DFT results

- Cu (copper) (Fm3̄m), interstitial-substitutional B-Cl pair (Cl on the Cu site), supercell: 108 sites, separation: 1.95 Å, shared host neighbors: none, Cu neighbors of B: 5: r2SCAN distance of the chlorine atom from its nominal lattice position 0.68 Å